Calculated properties

At the r²SCAN level, CoPt3Ge4 (Pm) shows an electronic DOS in a window of about ±0.2 eV centered on the Fermi energy of 0.324 states/eV per atom.
According to r²SCAN, monoclinic IrPt3Si4 (Pm) (under biaxial strain of +3% in the (001) plane) has an electronic DOS in a window of about ±0.2 eV centered on the Fermi energy of 0.234 states/eV per atom.
According to GGA-PBE, orthorhombic barium monogermanide (BaGe) (Cmcm) (uniaxially strained by +2% along [100], zero transverse strain) has an electronic DOS in a window of about ±0.2 eV centered on the Fermi energy of 0.333 states/eV per atom, a Fermi velocity averaged over the Fermi surface of 3.592 10⁵ m/s, a strain energy of 2.417 meV per atom and a longitudinal stress in uniaxial tension (+) or compression (−) of 1.226 GPa.
At the r²SCAN level, cubic CuZr3 (Pm-3m) (ε_[111] = -1.5%, uniaxial) shows an electronic DOS in a window of about ±0.2 eV centered on the Fermi energy of 1.208 states/eV per atom, a Fermi velocity averaged over the Fermi surface of 2.844 10⁵ m/s, a strain energy of 0.894 meV per atom and a longitudinal stress in uniaxial tension (+) or compression (−) of -0.996 GPa.
According to GGA-PBEsol, orthorhombic MnNb (Cmmm) has an electronic DOS in a window of about ±0.2 eV centered on the Fermi energy of 1.120 states/eV per atom, a Fermi velocity averaged over the Fermi surface of 3.870 10⁵ m/s, a spin polarization near the Fermi level of 33.45 % and a largest local spin magnetic moment μ_spin of 0.660 μ_B.
According to TPSS, hexagonal NbSnTe4 (P-6m2) (pressure: 4 GPa) has an electronic DOS in a window of about ±0.2 eV centered on the Fermi energy of 0.885 states/eV per atom.
According to r²SCAN+D3(BJ), Ag3Cu3SnBi (Pmm2) has an electronic DOS in a window of about ±0.2 eV centered on the Fermi energy of 0.230 states/eV per atom.
According to GGA-PBE, tetragonal silver copper selenide (AgCuSe) (P4/nmm) (remark: doubtful) has an electronic DOS in a window of about ±0.2 eV centered on the Fermi energy of 0.093 states/eV per atom.
According to PBE+D3(BJ), PbGe3 (P3m1) has an electronic DOS in a window of about ±0.2 eV centered on the Fermi energy of 0.167 states/eV per atom, a Fermi velocity averaged over the Fermi surface of 4.391 10⁵ m/s, a Voigt–Reuss–Hill shear modulus of 25.91 GPa, an aggregate Young's modulus Y (VRH) of 64.23 GPa, a stiffness matrix element C11 of 74.82 GPa and a stiffness matrix element C12 of 24.24 GPa.
According to GGA-PBEsol, tetragonal caesium superoxide (pressure: 1.5 GPa) has an electronic DOS in a window of about ±0.2 eV centered on the Fermi energy of 2.016 states/eV per atom and a Fermi velocity averaged over the Fermi surface of 1.074 10⁵ m/s.
According to RPBE, cubic hafnium(III) nitride (HfN) (Fm-3m) (lattice parameters set to TiN values) has an electronic DOS in a window of about ±0.2 eV centered on the Fermi energy of 0.245 states/eV per atom and a Fermi velocity averaged over the Fermi surface of 12.81 10⁵ m/s.
At the LDA level, rhombohedral ordered Sn2.5Ge0.5C2 (R3m) shows an electronic DOS in a window of about ±0.2 eV centered on the Fermi energy of 0.187 states/eV per atom.
At the SCAN level, rhombohedral Ti4C3N (R-3m) (lattice parameters set to Hf4C3N values) shows an electronic DOS in a window of about ±0.2 eV centered on the Fermi energy of 0.223 states/eV per atom.
According to GGA-PBEsol, Si4C3Ge (Amm2) (+2.4% uniaxial strain along [010], other dimensions held) has an electronic DOS in a window of about ±0.2 eV centered on the Fermi energy of 0.112 states/eV per atom, a strain energy of 5.421 meV per atom and a longitudinal stress in uniaxial tension (+) or compression (−) of 6.310 GPa.
According to WC, cubic metallic silver (Ag) (Fm-3m) (pressure: 12 GPa) has an electronic DOS in a window of about ±0.2 eV centered on the Fermi energy of 0.249 states/eV per atom and a Fermi velocity averaged over the Fermi surface of 14.59 10⁵ m/s.
At the AM05 level, tetragonal MgSrH4 (P4/mmm) shows an electronic DOS in a window of about ±0.2 eV centered on the Fermi energy of 0.056 states/eV per atom.